First-principles data

Compound & Case & Theory & Remark & Binding energy offset of the titanium 2p3/2 photoemission peak from the substrate's own peak [eV] & Initial-state component of the Ti 2p3/2 binding energy shift with respect to the substrate line [eV] & Screening component of the substrate-referenced titanium 2p3/2 binding-energy shift [eV] \\
\hline
pristine C54 TiSi$_{2}$(001) & surface Ti atom (bonded to 8 Si, and to C of the adsorbate; level with the adsorbate-free surface's top heavy atom) beside reacted octafluorocyclobutane (split into F (on Ti), C4F5 (on Ti) and 2 × F (on Si and Ti)), adsorbed at an areal density of 0.64/nm² & r2SCAN ΔSCF on r2SCAN+rVV10 geometries & its lab check passed, but had no case like this; the thin slab distorts; the surface is metastable, as it has a lower form; other products may be lower & 0.57 & 0.79 & -0.22 \\